Computed values

crystal & system & functional & remark & result \\
\hline
α-cristobalite SiO2(101) with 4.9 single silanols per nm² & surface O atom (bonded to Si, and to Mn of the adsorbate; 0.3 Å below the adsorbate-free surface's top heavy atom) beside the adsorbed product of the step O-Mn(EtCp)* + H2S → O-Mn(SH)* + EtCpH (earlier: Mn(EtCp)2 binds at O-H and loses EtCp as EtCpH), coverage 0.61 per nm² & r²SCAN+rVV10 & the product may have lower forms & oxygen–silicon bond length 1.58 Å; d(O–Mn_ads) 1.89 Å \\
GaAs & (O_{As}–Si_{Ga}) defect complex, charge state 0, Cs symmetry & RPBE at r²SCAN's lattice & - & length of the O–Si bond at the defect center in a supercell of 64 lattice sites with single-k-point sampling 1.641 Å \\
β-Si3N4(0001) surface with 6.0 OH and 6.0 NH groups per nm² & surface O atom (bonded to Si, and to B of the adsorbate; accepting 2 H bonds from N; 0.1 Å below the adsorbate-free surface's top heavy atom) beside intact adsorbed BCl3, 0.67 nm⁻² coverage & r²SCAN+rVV10 & the surface is metastable, as it has a lower form; a bond of the surface opens & oxygen–silicon bond length 1.61 Å; d(O–B_ads) 1.42 Å; smallest hydrogen–acceptor separation in hydrogen bonds donated to this atom by nitrogen 1.74 Å \\